Simulation summary

Q: What does r²SCAN+rVV10 give for rock salt GaN with Mg on 8.33% of the cation sites and Hf on 8.33% of the cation sites (stress-free, one quasi-random Ga40Mg4Hf4N48 cell) (remark: not checked against measurements)?
A: The unit-cell parameter a is 4.258 Å.

Task: estimate the r²SCAN ΔSCF result for a Hf atom (bonded to 6 O at 2.02 to 2.64 Å and 1 N at 2.23 Å; 2.5 Å into the monoclinic HfO2(001) from the electrode's outer plane) in a stack of monoclinic HfO<sub>2</sub>(001) film with TaN(001) top and bottom electrodes (remark: atoms' shifts narrowly missed their lab check; one small model of the interface; the stack has a lower, rebuilt form; a final state screened by an electron from the metal, up to 1 eV under the poorly screened one; the oxide's binding energies are probably too high).
Answer: Hf 4f binding energy relative to gas-phase HfF<sub>4</sub> (solid referenced to the Fermi level, gas to the vacuum level) -8.02 eV

Task: estimate the HISS result for defect complex of an oxygen vacancy and an added nitrogen atom near the a-SiO<sub>2</sub>/a-InGaZnO<sub>4</sub> heterointerface (model 2) (2.3 Å from interface 1 on the amorphous InGaZnO<sub>4</sub> side) (remark: one site in one model; the glass itself may hold the carrier; includes a wider rearrangement of the stack; the same calculation in HSE06 missed its lab check).
Answer: (+1/-1) charge transition level above the a-InGaZnO<sub>4</sub> VBM 2.60 eV

Task: estimate the harmonic transition-state theory on optB88-vdW//rev-vdW-DF2 result for protonation of adsorbed acac by H<sub>2</sub>O* to form Hacac* and OH* on Ni(111) (Hacac: acetylacetone (enol), acac: acetylacetonate) (remark: the same calculation in rev-vdW-DF2 missed its lab check on barriers).
Answer: common logarithm of the rate constant of the forward reaction in s⁻¹ per site, at 200 °C and unit coverages 10.7, common logarithm of the rate constant of the forward reaction in s⁻¹ per site, at 300 °C and unit coverages 10.8, common logarithm of the rate constant of the forward reaction in s⁻¹ per site, at 400 °C and unit coverages 10.9 and log10 of the reverse rate constant in s⁻¹ at 300 °C, per site at unit coverages 12.1

Task: estimate the RPBE//r²SCAN+rVV10 result for the ligand transfer F* + GeCl4 → Cl* + GeFCl3, which hands Cl to a top Ga atom (originally bonded to 3 F and 2 O) on fluorine-passivated β-Ga<sub>2</sub>O<sub>3</sub>(010) with 11.6 fluorine atoms per nm² (1.37 nm^2 surface supercell) (remark: not checked against measurements; the surface is metastable, as it has a lower form).
Answer: energy of adsorption before the reaction step (negative if bound) 0.56 eV and E(adsorbed products) − E(separated reactants) 0.62 eV

Q: What does optB88-vdW//r²SCAN+rVV10 give for an inhibitor layer of CF3C2H4SH (bound by CF3C2H4SH → C3H4SF3* + ½ H2) on bare Mo(110) slab (simulation cell cross-section 1.54 nm²) (remark: r2SCAN+rVV10 missed its lab check on layers' densities and losses; its electronic state is in doubt)?
A: The reaction energy per added molecule from 3.9 to 4.6 per nm² is -2.50 eV, the reaction energy per added molecule from 4.6 to 5.2 per nm² is -1.72 eV, the reaction energy per added molecule from 5.2 to 5.9 per nm² is -1.45 eV and the reaction energy per added molecule from 5.9 to 6.5 per nm² is 1.56 eV.

Task: estimate the HSE06 result for interstitial Zn diffusion in boron nitride (BN) [F-43m] (path: the lowest for long-range travel, charge +2) (remark: a rival form or path lies close; not checked against measurements).
Answer: pressure derivative of the migration barrier, dE_m/dP 1.5 Å3, rate of change of the diffusion barrier with equibiaxial tensile strain in the (001) plane, lowest value over orientations -88 meV/%, strain derivative of the migration barrier for biaxial strain in the (001) plane (tensile positive), maximum over orientations -45 meV/%, (∂E<sub>m</sub>/∂ε)_min over orientations, uniaxial stress along [110], tension positive -171 meV/% and highest change in migration barrier per unit tensile strain over all orientations, uniaxial stress along [110] 82 meV/%

Q: What does r²SCAN+rVV10 give for the band of the Si-H stretch of SiH bonded to three Ge (one mode per cell) at the reacting site before the step Si-H* + HfCl4 → Si-HfCl3* + HCl on H-terminated Si<sub>0.5</sub>Ge<sub>0.5</sub>(100)-(2×1) (one H per dimer atom) (supercell cross-section 1.2 nm²) (remark: one random arrangement of the alloy)?
A: The harmonic frequency ω is 2160 cm⁻¹, the anharmonic vibrational frequency in the Morse approximation is 2078 cm⁻¹ and the harmonic freq. (deuterated, H → D) is 1554 cm⁻¹.

Q: What does HSE06 give for the F interstitial paired with the H interstitial in IGZO (InGaZnO<sub>4</sub>) [P2/m] (cation-ordered supercell, global-minimum configuration found per charge state) (remark: not checked against measurements)?
A: The hydrostatic strain-induced shift in formation energy for charge state q = 0 at ΔV/V = -1.5% is 205 meV, the hydrostatic strain-induced shift in formation energy for charge state q = 0 at ΔV/V = +1.5% is -208 meV, the strain-induced shift in formation energy under +2% in-plane biaxial strain on (001), charge state q = 0 is -450 meV, the change in defect formation energy at -1% strain under uniaxial stress along [100], charge state 0 is 75 meV and the change in defect formation energy at +1% strain under uniaxial stress along [100], charge state 0 is -72 meV.

Q: What does r²SCAN molecular dynamics give for the O knock-on in aluminum oxide (Al<sub>2</sub>O<sub>3</sub>) (corundum structure, PKA coordinated by 4 Al, 190-atom supercell, T = 0 K, recoil direction about 3° from [-1010] and 48° from the direction to a bonded neighbor, impact parameter 0.1 Å with the O atom 2.5 Å ahead) (remark: this method missed its lab check in oxides; the damage healed quickly in one run near room temperature; from the kinematics of one head-on collision with a free atom)?
A: The kinematic threshold energy E<sub>th</sub> of incident H ions for any lasting lattice damage is 96.8 eV, the kinematic threshold energy E<sub>th</sub> of incident He ions for any lasting lattice damage is 33.7 eV, the kinematic threshold energy E<sub>th</sub> of incident B ions for any lasting lattice damage is 22.4 eV, the kinematic threshold energy E<sub>th</sub> of incident F ions for any lasting lattice damage is 21.8 eV, the kinematic threshold energy E<sub>th</sub> of incident Ar ions for any lasting lattice damage is 26.4 eV and the kinematic threshold energy E<sub>th</sub> of incident As ions for any lasting lattice damage is 37.2 eV.

Q: What does r²SCAN+rVV10 on rescaled rev-vdW-DF2 geometries give for Cu in place of one Ni atom 4.4 Å below the Ni-terminated δ-Ni2Si(100) surface (axes b < a < c) (remark: the same calculation in rev-vdW-DF2 missed its lab check on pure metals; the clean slab may be magnetic)?
A: The substitution energy ΔE<sub>sub</sub> (Cu source: solid Cu, Ni sink: bulk ferromagnetic Ni) is 0.71 eV.

Q: What does PBEsol give for substitutional Re on the Ir site at the 1/2⟨110⟩ 60° dislocation in iridium (Ir) [Fm-3m] (1/2⟨110⟩(111) slip system, dislocation line along ⟨110⟩, one defect every 8.1 Å along the dislocation)?
A: The d<sub>NN</sub>(Re) in the bulk is 2.68 Å and the q_Löwdin(Re), bulk is 0.19 e.

Task: estimate the PBE0-D3(BJ)//ωB97X-D3(BJ) result for the gas-phase dissociative electron attachment e⁻ + C2H3 → CH2C + H⁻ (parent molecule: vinyl radical) (remark: not checked against measurements).
Answer: thermochemical threshold at 0 K 2.95 eV

Q: What does ωB97M-V/SMD//B3LYP-D4 give for Sc–O bond cleavage in ScF<sub>2</sub>(H<sub>2</sub>O)-OSc(OH)<sub>2</sub>(H<sub>2</sub>O) (a cluster model of Sc<sub>2</sub>O<sub>3</sub>) by F⁻ in aqueous solution (plus 3 explicit H2O, etchant conc. 1 M, route beginning with attachment of the incoming group to the metal) (remark: this method missed its lab check; includes the metal's uptake of water; the metal may hold too few waters; forms with a further bridge, which can be much lower, were left out)?
A: The electronic energy of the pre-reaction complex with respect to the separated reactants is -159.9 kJ mol⁻¹, the TS1 electronic energy relative to the free reactants (Sc-F bond forms) is -145.1 kJ mol⁻¹, the electronic energy of the pre-cleavage intermediate bearing a new non-water ligand on the metal, referenced to the free reactants is -189.8 kJ mol⁻¹, the electronic energy of the scandium–oxygen bond cleavage transition state (TS2) referenced to the infinitely separated reactants is -133.7 kJ mol⁻¹ and the E<sub>elec</sub>(PC) rel. to isolated reactants is -153.9 kJ mol⁻¹.

Task: estimate the ωB97X-D3(BJ) result for gaseous TaO(NH2)2⁺ (singlet, cation of: diamidooxotantalum).
Answer: ZPVE 1.504 eV, lowest vibrational frequency in the harmonic approximation 174 cm⁻¹ and highest harmonic frequency 3617 cm⁻¹

Task: estimate the vdW-DF2 result for aniline/Ta(110) (clean surface) (associative (non-dissociative) adsorption at 0.81 nm⁻²).
Answer: d<sub>min</sub>(C_ads-Ta_surf) 2.43 Å